| crystal | space group | case | method | remark | isotropic ⁹¹Zr hyperfine coupling a [MHz] |
|---|---|---|---|---|---|
| ordered Hf0.5Zr0.5O2 | Pc, #7 | F(O)-Si(Hf), polar orthorhombic phase, Hf and Zr in alternate (001) planes, charge 0, spin 1/2, on the O site with 2 Hf and 1 Zr at a mean 2.11 Å, about C1 symmetry, nucleus: Zr with 7 O at 2.10 to 2.29 Å, 3.3 Å from the atom with the most spin | PBEsol on HSE06 geometries | this charge is never the stable one; the isotropic part is numerically unsure by about 3 MHz; the isotropic part lacks core polarization | -6.89 |
| monoclinic ZrO2 | - | Ca(Zr)-N(O), charge +2, spin 1/2, on the O site with 3 Zr at a mean 2.09 Å, about C1 symmetry, nucleus: Zr with 7 O at 2.04 to 2.49 Å, 3.41 Å from the atom with the most spin | r2SCAN on HSE06 geometries | the isotropic part is numerically unsure by about 3 MHz; the isotropic part lacks core polarization; in a test radical the isotropic part was over 25% off the all-electron value | -7.14 |